Computed values

At the PBEsol level, Ti2SeS [P21/c, No. 14] (2 + 2 superlattice) shows a mean separation ⟨d⟩ between selenium and its 6 closest neighbors of 2.583 angstrom and a mean separation ⟨d⟩ between sulfur and its 6 closest neighbors of 2.482 angstrom.